Computed values

crystal & symmetry & case & theory & remark & result \\
\hline
zinc-blende gallium(III) arsenide & - & gold at an interstitial site (Au$_{i}$), q = +1, without phonon-carrier scattering & HSE06 (partly with r2SCAN force constants) + T-matrix and Boltzmann transport & the same calculation in r2SCAN missed its lab check on dopants that give free carriers; the defect's scattering is probably a little low; rough, as an atom is too loosely held to be harmonic & critical defect concentration for a 10% drop in κ$_{L}$ at 300 K 2.3e+18 per cm³; critical defect concentration for a 50% drop in κ$_{L}$ at 300 K 4.9e+19 per cm³ \\
cubic boron phosphide & - & aluminum at an interstitial site (Al$_{i}$), +2 charge state with 1 unpaired e⁻, excluding scattering by free carriers & PBEsol (partly with r2SCAN force constants) + T-matrix and Boltzmann transport & the same calculation in r2SCAN missed its lab check on dopants that give free carriers; leaves out scattering by the defect's spin or reorientation; from a small supercell, whose images affect the defect strongly; sensitive to a small gap between the defect's levels & critical defect concentration for a 10% drop in κ$_{L}$ at 300 K 4.5e+18 per cm³; critical defect concentration for a 50% drop in κ$_{L}$ at 300 K 7.1e+19 per cm³ \\
cubic aluminum antimonide & - & aluminum-site germanium (Ge$_{Al}$), q = -1, Ge displaced from the lattice site on relaxation, similar to a vacancy–interstitial complex, without phonon–carrier scattering & PBEsol (partly with r2SCAN force constants) + T-matrix and Boltzmann transport & the same calculation in r2SCAN missed its lab check on dopants that give free carriers; the defect's scattering is probably a little low; from a small supercell, whose images affect the defect strongly & critical defect concentration for a 10% drop in κ$_{L}$ at 300 K 2.8e+18 per cm³; critical defect concentration for a 50% drop in κ$_{L}$ at 300 K 4.5e+19 per cm³ \\
rock-salt magnesia & - & carbon at an interstitial site (C$_{i}$), q = +4, without phonon-carrier scattering & PBEsol (partly with r2SCAN force constants) + T-matrix and Boltzmann transport & the same calculation in r2SCAN missed its lab check on dopants that give free carriers; the defect's scattering is probably a little low & critical defect concentration for a 10% drop in κ$_{L}$ at 300 K 1.3e+19 per cm³; critical defect concentration for a 50% drop in κ$_{L}$ at 300 K 1.6e+20 per cm³ \\
3C-silicon carbide & F$\bar{4}$3m, #216 & carbon-site lead (Pb$_{C}$), charge state +3, 3 unpaired electrons, free-carrier scattering neglected & HSE06 (partly with r2SCAN force constants) + T-matrix and Boltzmann transport & the same calculation in r2SCAN missed its lab check on dopants that give free carriers; the defect's scattering is probably a little low; leaves out scattering by the defect's spin or reorientation; from a small supercell, whose images affect the defect strongly & critical defect concentration for a 10% drop in κ$_{L}$ at 300 K 2.3e+18 per cm³; critical defect concentration for a 50% drop in κ$_{L}$ at 300 K 3.1e+19 per cm³ \\
bixbyite indium sesquioxide & - & indium-site iridium (Ir$_{In}$), In site (S$_{6}$), charge +1, total moment 1 μB, without free-carrier scattering & r2SCAN + T-matrix and Boltzmann transport & this method missed its lab check on dopants that give free carriers; the defect's scattering is probably a little low; leaves out scattering by the defect's spin or reorientation & critical defect concentration for a 10% drop in κ$_{L}$ at 300 K 1.9e+20 per cm³ \\
indium gallium zinc oxide (ZnInGaO$_{4}$) & R3m, #160 & zinc-site manganese (Mn$_{Zn}$), ordered approximant, +3 charged defect, 2 unpaired e⁻, excl. free-carrier scattering, directional avg. & r2SCAN + T-matrix and Boltzmann transport & this method missed its lab check on dopants that give free carriers; the defect's scattering is probably a little low; leaves out scattering by the defect's spin or reorientation; the real, disordered material conducts heat much less well & critical defect concentration for a 10% drop in κ$_{L}$ at 300 K 1.3e+19 per cm³; critical defect concentration for a 50% drop in κ$_{L}$ at 300 K 3.1e+20 per cm³ \\
beta-Si3N4 & P63/m & interstitial Na, charge +1, no free-carrier scattering, averaged over directions & PBEsol (partly with r2SCAN force constants) + T-matrix and Boltzmann transport & the same calculation in r2SCAN missed its lab check on dopants that give free carriers; the defect's scattering is probably a little low; this method makes the pure crystal's conductivity far too high; a defect's relative effect may be much too large; rough, as an atom is too loosely held to be harmonic & critical defect concentration for a 10% drop in κ$_{L}$ at 300 K 2.8e+19 per cm³; critical defect concentration for a 50% drop in κ$_{L}$ at 300 K 4e+20 per cm³ \\
wurtzite gallium(III) nitride & P6$_{3}$mc, #186 & gallium-site manganese (Mn$_{Ga}$), q = +2, S = 2/2, without phonon–carrier scattering, orientational average & r2SCAN + T-matrix and Boltzmann transport & this method missed its lab check on dopants that give free carriers; the defect's scattering is probably a little low; leaves out scattering by the defect's spin or reorientation; the change in the bonds probably reaches beyond the atoms calculated & critical defect concentration for a 10% drop in κ$_{L}$ at 300 K 1.3e+19 per cm³; critical defect concentration for a 50% drop in κ$_{L}$ at 300 K 2.9e+20 per cm³ \\
diamond cubic silicon & - & substitutional selenium dopant (Se$_{Si}$), neutral charge state & PBEsol (partly with r2SCAN force constants) + T-matrix and Boltzmann transport & the same calculation in r2SCAN missed its lab check; rough, as its electronic state depends on the k-points; the force constants are rough; sensitive to a small gap between the defect's levels & critical defect concentration for a 10% drop in κ$_{L}$ at 300 K 3.5e+18 per cm³; critical defect concentration for a 50% drop in κ$_{L}$ at 300 K 7.1e+19 per cm³ \\
rutile stannic oxide & - & oxygen-site selenium (Se$_{O}$), neutral, Se relaxed off-center, directionally averaged & PBEsol (partly with r2SCAN force constants) + T-matrix and Boltzmann transport & the same calculation in r2SCAN missed its lab check & critical defect concentration for a 10% drop in κ$_{L}$ at 300 K 1.9e+19 per cm³; critical defect concentration for a 50% drop in κ$_{L}$ at 300 K 2.8e+20 per cm³ \\
w-aluminum nitride & - & aluminum-site iridium (Ir$_{Al}$), q = -1, S = 3/2, without phonon–carrier scattering, orientational average & PBEsol (partly with r2SCAN force constants) + T-matrix and Boltzmann transport & the same calculation in r2SCAN missed its lab check on dopants that give free carriers; the defect's scattering is probably a little low; leaves out scattering by the defect's spin or reorientation & critical defect concentration for a 10% drop in κ$_{L}$ at 300 K 2e+18 per cm³; critical defect concentration for a 50% drop in κ$_{L}$ at 300 K 4e+19 per cm³ \\
zinc-blende indium(III) phosphide & F$\bar{4}$3m, #216 & indium-site nickel (Ni$_{In}$), charge state -1, 2 unpaired electrons, free-carrier scattering neglected & r2SCAN + T-matrix and Boltzmann transport & this method missed its lab check on dopants that give free carriers; the defect's scattering is probably a little low; leaves out scattering by the defect's spin or reorientation & critical defect concentration for a 10% drop in κ$_{L}$ at 300 K 1.1e+18 per cm³; critical defect concentration for a 50% drop in κ$_{L}$ at 300 K 2.1e+19 per cm³ \\
zinc-blende ZnSe & F-43m & vacancy on Se's site, charge +2, no free-carrier scattering & PBEsol (partly with r2SCAN force constants) + T-matrix and Boltzmann transport & the same calculation in r2SCAN missed its lab check on dopants that give free carriers; the defect's scattering is probably a little low; a lower structure may have been missed; this charge state may not be the stable one & critical defect concentration for a 10% drop in κ$_{L}$ at 300 K 7.5e+18 per cm³; critical defect concentration for a 50% drop in κ$_{L}$ at 300 K 1.1e+20 per cm³ \\
wurtzite InN & P63mc & W on In's site, charge +3, no free-carrier scattering, averaged over directions & HSE06 (partly with r2SCAN force constants) + T-matrix and Boltzmann transport & the same calculation in r2SCAN missed its lab check on dopants that give free carriers; the defect's scattering is probably a little low; from a small supercell, whose images affect the defect strongly & critical defect concentration for a 10% drop in κ$_{L}$ at 300 K 3e+18 per cm³; critical defect concentration for a 50% drop in κ$_{L}$ at 300 K 5.6e+19 per cm³ \\
cubic zinc telluride & - & tellurium-site tin (Sn$_{Te}$), q = -2, without phonon-carrier scattering & r2SCAN + T-matrix and Boltzmann transport & this method missed its lab check on dopants that give free carriers; the defect's scattering is probably a little low; the change in the bonds probably reaches beyond the atoms calculated & critical defect concentration for a 10% drop in κ$_{L}$ at 300 K 3e+19 per cm³; critical defect concentration for a 50% drop in κ$_{L}$ at 300 K 4.4e+20 per cm³ \\
boron nitride (BN) & F$\bar{4}$3m, #216 & magnesium at an interstitial site (Mg$_{i}$), neutral charge state & r2SCAN + T-matrix and Boltzmann transport & this method missed its lab check & critical defect concentration for a 10% drop in κ$_{L}$ at 300 K 2.3e+18 per cm³; critical defect concentration for a 50% drop in κ$_{L}$ at 300 K 3.1e+19 per cm³ \\